DFT results

Ru3Al (Fm-3m), on the lattice of Cu3Al / PBE / magnetic moment 0.22 μB per atom
RuAgCu2 (I-4m2) / PBEsol / magnetic moment 0.20 μB per atom
VFeSb (F-43m), on the lattice of NbFeSb / PBEsol / magnetic moment 0.00 μB per atom
V3Co (Pm-3n), on the lattice of V3Ir / revPBE / magnetic moment 0.00 μB per atom
CrPb2 (P6_222) / PBE / magnetic moment 1.38 μB per atom
VCoSn (F-43m), on the lattice of NbCoSn / LDA (VWN) / magnetic moment 0.00 μB per atom
IrAu (P-6m2) / PBE / magnetic moment 0.00 μB per atom
TiBr2 (Fm-3m) / LDA / magnetic moment 0.67 μB per atom
TiF2 (Fm-3m) / LDA / magnetic moment 0.67 μB per atom
Ag2CuRu (P3m1), keeping the Ag2CuAl lattice / rev-vdW-DF2 (remark: doubtful) / magnetic moment 0.17 μB per atom
RuAlN2 (P-4m2) / PBEsol / magnetic moment 0.14 μB per atom
HfNi2Sn (Fm-3m), keeping the TiNi2Sn lattice / LDA / magnetic moment 0.00 μB per atom